Simulation summary

At the optB88-vdW level, rhombohedral ZrNbC2 (R-3m) (-1.5% uniaxial strain along [0001]) (remark: doubtful: it includes the strain energy of another functional's geometry) shows an E_strain of 4.923 meV atom⁻¹.

According to DFT (LDA), B3 aluminium phosphide (+0.75% uniaxial strain along [001]) has an E_strain of 0.286 meV atom⁻¹ and a uniaxial stress (tension positive) of 0.650 GPa.

According to PET-MAD-S 1.6 (machine-learned potential), cubic Hf2SiN4 (Fd-3m) (+1% biaxial strain in the (111) plane) has an E_strain of 3.981 meV atom⁻¹ and a ⟨σ_∥⟩ (tension positive) of 5.507 GPa.

At the PET-MAD-S 1.6 (machine-learned potential) level, a sheet of TiSnS4 (-1.2% biaxial strain in its plane) shows an E_strain of 3.068 meV atom⁻¹ and a mean in-plane 2D stress (positive = tensile) of -1.138 N/m.

According to DFT-PBEsol, InGa4AlP6 (R3) (-2% biaxial strain in the (0001) plane) has an E_strain of 10.16 meV atom⁻¹ and a ⟨σ_∥⟩ (tension positive) of -3.971 GPa.

At the SevenNet-0 (machine-learned potential) level, a freestanding sheet of WReS4 (+2% uniaxial strain in its plane, at right angles to a shortest lattice vector) shows an E_strain of 2.435 meV atom⁻¹ and a σ_2D (uniaxial, tensile positive) of 1.338 N/m.

According to DFT-PBEsol, trigonal Au4Ag5Sn3 (P3m1) (+2.4% biaxial strain in the (0001) plane) (remark: doubtful) has an E_strain of 10.75 meV atom⁻¹.

According to SevenNet-l3i5 (machine-learned potential), orthorhombic HfTiN2 (Pmmn) (+1.2% shear strain between [010] and [001]) has an E_strain of 0.397 meV atom⁻¹ and a shear stress of 0.988 GPa.